Computed values

Within r²SCAN+U, CeOCl (P4/nmm) is found to have a Ce-projected mean phonon frequency of 135 cm⁻¹, an O-projected mean phonon frequency of 379 cm⁻¹ and a Cl-projected mean phonon frequency of 156 cm⁻¹.
Within r2SCAN, ScAlTe3 (Ama2) (remark: signs depend on the cell's orientation) is found to have a NLO coefficient d33 of -30.2 pm/V, a NLO coefficient d31 of 17.8 pm/V and a NLO coefficient d32 of -0.12 pm/V.
Free carriers (electrons) in Pt₂S₃ (platinum sesquisulfide) (R-3m, rhombohedral) was studied in r²SCAN+SOC (remark: The undoped crystal's own electrons and holes change the coefficient by 10 μV/K or more up to 10²¹ per cm³ at 300 K, up to 10²¹ at 600 K and up to 10²¹ at 900 K, and the second set's often at heavier doping and lower temperature too. Those values, of which some even have their sign reversed, hang on the overlap, and on giving electrons and holes the same relaxation time. r2SCAN can close a real gap. HSE06 gives these bands no gap), where its Seebeck coefficient at 900 K and a carrier concentration of 1e+18 cm⁻³ equals 26 μV/K, its Seebeck coefficient at 900 K and a carrier concentration of 1e+19 cm⁻³ equals 26 μV/K, its Seebeck coefficient at 900 K and a carrier concentration of 1e+20 cm⁻³ equals 26 μV/K and its Seebeck coefficient at 900 K and a carrier concentration of 1e+21 cm⁻³ equals 29 μV/K.
InAgGeS₄ (I-4, tetragonal) was studied in r2SCAN, where its longitudinal e_max equals 0.26 C m⁻², its effective d33 along the optimum direction equals 5.2 pC/N, its maximum shear piezoelectric response d_shear equals 9.6 pC/N, its hydrostatic charge coefficient dh (absolute value) equals 0.0 pC/N, its maximum longitudinal piezoelectric voltage coefficient g33* equals 63.2 mV m/N and its maximum thickness-mode electromechanical coupling coefficient k_t² equals 1.2 %.
Holes in NaZnSiO3(OH) (P212121) was studied in HSE06+SOC, where its Seebeck coefficient at 600 K and a carrier concentration of 1e+18 cm⁻³ equals 788 μV/K, its Seebeck coefficient at 600 K and a carrier concentration of 1e+19 cm⁻³ equals 590 μV/K, its Seebeck coefficient at 600 K and a carrier concentration of 1e+20 cm⁻³ equals 392 μV/K and its Seebeck coefficient at 600 K and a carrier concentration of 1e+21 cm⁻³ equals 197 μV/K.
Within r2SCAN, Al₁₀MgO₁₆ (R3m, rhombohedral) is found to have a high-frequency edge of the phonon DOS of 927 cm⁻¹, a maximum ωLO(Γ) of 927 cm⁻¹, a mean vibrational frequency of 493 cm⁻¹, a Debye temperature from the first moment of the phonon density of states of 945 K, a widest gap in the phonon density of states of 0 cm⁻¹ and a vibrational energy at 0 K of 91.6 meV atom⁻¹.
Pt₅Pd₂Co (I4/mmm, tetragonal) was studied in PBEsol, where its electron-phonon resistivity at 300 K equals 35.0 micro-ohm cm.
Free carriers (electrons) in Rh₃ScC (Pm-3m, cubic) was studied in HSE06+SOC, where its Seebeck coefficient at 600 K and a carrier concentration of 1e+18 cm⁻³ equals 37 μV/K, its Seebeck coefficient at 600 K and a carrier concentration of 1e+19 cm⁻³ equals 31 μV/K, its Seebeck coefficient at 600 K and a carrier concentration of 1e+20 cm⁻³ equals -23 μV/K and its Seebeck coefficient at 600 K and a carrier concentration of 1e+21 cm⁻³ equals -74 μV/K.
Holes in matlockite-type BaClF (P4/nmm) was studied in HSE06+SOC, where its Seebeck coefficient at 300 K and a carrier concentration of 1e+18 cm⁻³ equals 668 μV/K, its Seebeck coefficient at 300 K and a carrier concentration of 1e+19 cm⁻³ equals 470 μV/K, its Seebeck coefficient at 300 K and a carrier concentration of 1e+20 cm⁻³ equals 278 μV/K and its Seebeck coefficient at 300 K and a carrier concentration of 1e+21 cm⁻³ equals 116 μV/K.
Within r2SCAN, painite (CaAl₉ZrO₁₈B) is found to have a root-mean-square displacement of boron along the c axis at 298 K of 0.071 Å, a u_rms of B perpendicular to c at 298 K of 0.055 Å, a root-mean-square displacement of oxygen along the c axis at 298 K of 0.062 Å and a u_rms of O perpendicular to c at 298 K of 0.063 Å.
Mobile holes (h⁺) in Sr₂BaSi₃O₉ (P-1, triclinic) was studied in HSE06+SOC, where its peak relaxation-time-normalized power factor at 300 K equals 11 ×10¹⁰ W/(m K² s), its peak relaxation-time-normalized power factor at 600 K equals 9.6 ×10¹⁰ W/(m K² s) and its peak relaxation-time-normalized power factor at 900 K equals 7.6 ×10¹⁰ W/(m K² s).
Within HSE06+SOC, free carriers (electrons) in AlInCa₂S₅ (Cmc2₁, orthorhombic) is found to have a peak relaxation-time-normalized power factor at 300 K of 12 ×10¹⁰ W/(m K² s), a peak relaxation-time-normalized power factor at 600 K of 26 ×10¹⁰ W/(m K² s) and a peak relaxation-time-normalized power factor at 900 K of 40 ×10¹⁰ W/(m K² s).